First-principles data

Calculations on AlAgO2 [I-42d, tetragonal] with AFQMC on cohesion (with the RPA's size correction) yield an E_coh (AFQMC) of 5.12 eV atom⁻¹ and a correlation share of E_coh of 34 %.
Calculations on Al3Be2Rh4Co2 [I4/mmm, tetragonal] with DFT (r2SCAN) yield a calculated E_gap of 0.0 eV.
With DFT (r2SCAN), we obtain for CaCoCrWSe6 [P1] a ΔHf of -0.9 eV atom⁻¹.
With r2SCAN+U, we obtain for FeCuBaO3 [Cmce, orthorhombic] a magnetization M of 0.0 μB per atom.
With DFT (r2SCAN), we obtain for Nb7B2 [P4/m, tetragonal] a magnetization M of 0.0 μB per atom.
Calculations on Al2Mg2O5 [P-1, triclinic] with DFT (r2SCAN) yield a calculated E_gap of 5.6 eV.
With r2SCAN+rVV10, we obtain for V2TaZrSe6 [P3, trigonal] a ΔHf of -1.2 eV atom⁻¹.
With DFT (r2SCAN), we obtain for Th2CrMnS6 [P21/c, monoclinic] a ΔHf of -1.8 eV atom⁻¹.
With r2SCAN+rVV10, we obtain for InZnTe [Imm2, orthorhombic] a cell volume per atom of 28 A^3/atom.
With DFT (r2SCAN), we obtain for NbNi2Si [I4/mmm, tetragonal] (remark: the magnetic order is undecided) a magnetization M of 0.2 μB per atom.
With r2SCAN+rVV10, we obtain for BiAl3Te6 [P21/c] a ΔHf of -0.5 eV atom⁻¹.
With DFT (r2SCAN), we obtain for AlCoMgGeO6 [R-3, rhombohedral] a cell volume per atom of 9 A^3/atom.